First-principles data

| Crystal | Space group | Method | Result |
|---|---|---|---|
| CdMgO₂ | P4/mmm, no. 123 | PBE | density 5.825 g/cm³; mean distance to the nearest neighbour 2.290 Å; mean distance from Cd to its 6 nearest neighbours 2.291 Å; mean distance from Mg to its 6 nearest neighbours 2.291 Å |
| Si₂SnGe | P-4m2, no. 115 | PBE | density 4.130 g/cm³; mean distance to the nearest neighbour 2.499 Å; mean distance from Ge to its 4 nearest neighbours 2.467 Å; mean distance from Sn to its 4 nearest neighbours 2.592 Å |